First-principles data

Calculations on the reaction Si-O + H2O → Si-OH + H-O of one molecule with one Si-O bond in Si2N2O in non-crystalline form (at one 1.63 Å bond picked for a low transition state, with the attacked Si bonded to 3 O and 1 N, and the leaving O to 2 Si at an angle of 120° to the bond, before the molecule comes) with r2SCAN+rVV10 (remark: a learned potential made the glass) yield a net Bader charge of the silicon atom under attack of 3.19 e and a partial charge (Bader) on the leaving O of -1.62 e.
Calculations on the vapor-phase conversion of TaCl5 and SiH2I2 into TaCl4I and SiH2ClI by exchange of ligands with r2SCAN-D4//ωB97X-D3(BJ) (remark: not checked against measurements) yield a reaction enthalpy ΔHr (298 K) of 2.2 kJ/mol.
With RPBE on rescaled rev-vdW-DF2 geometries, we obtain for As in place of one Sc atom 4.8 Å below the Sc-terminated ScSi(010) surface (axes c < a < b) (remark: the same calculation in rev-vdW-DF2 missed its lab check on pure metals) a formation energy of substitutional As at the Sc site relative to AsH3(g) − 3/2 H2(g) and Sc(s) of 2.48 eV.
Calculations on silicon incorporated on the zirconium sublattice (Si_Zr) in baddeleyite (zirconia) (net spin 1 μB at charge +1 and 0 μB at charge 0, in a metastable form at charge +1) with r2SCAN (remark: from an extrapolated curve; such barriers missed their lab check, and real ones can be far lower) yield a Marcus-theory energy barrier to electron capture, initial charge +1 of 1.80 eV.
Calculations on a C atom (bonded to O and Co; C-O 1.14 Å, C-Co 1.80 Å; one of 2 alike) of intact adsorbed Co(CO)3(NO) on CoSi2(111) (bare, Si-Co-Si termination) (coverage 0.91 per nm²) with PBEsol ΔSCF on r2SCAN+rVV10 geometries (remark: its lab check passed, but had no case like this; at best metastable, as a reacted form is lower) yield an EB(C 1s) (EF = 0, calibrated to one experimental line) of 286.31 eV.
With RPBE//r2SCAN+rVV10, we obtain for the reaction Ga(C2H5)3(g) → Ga(C2H5)2* + C2H5* (dissociative adsorption; Ga(C2H5)2 goes to the N rest atom and C2H5 to the Al adatom) at an adatom and the nearest rest atom (bare Al and bare N) on clean AlN(000-1) surface with aluminum adatoms in a (2×2) arrangement (1.00 nm² cell) (remark: not checked against measurements) an adsorption energy before reaction (negative if bound) of -1.18 eV and an energy change on going from the separated reactants to the product of -2.34 eV.
Calculations on aluminum incorporated on the silicon sublattice complexed with boron incorporated on the silicon sublattice (Al_Si–B_Si) in 4H-silicon carbide (space group No. 186) (4H polytype, charge 0, Cs symmetry, local vibrational mode: the 3rd highest of 3, mostly of atoms other than the defect's B, in a phonon gap) with HSE06 at r2SCAN's lattice (remark: its lab check passed, but had no case like this; the structure may be metastable in r2SCAN) yield a harmonic vibrational wavenumber of 675 cm^-1.
Calculations on a pair of neutral Co and Zr atoms in vacuum (lowest electronic state found, relative to the separate atoms) with scalar-relativistic CCSD(T) (remark: not checked against measurements; less sure, as one determinant describes the pair poorly) yield a V(r = 1 Å) of 96.80 eV, a V(r = 1.1 Å) of 56.42 eV, a V(r = 1.2 Å) of 32.08 eV and a V(r = 1.8 Å) of -1.795 eV.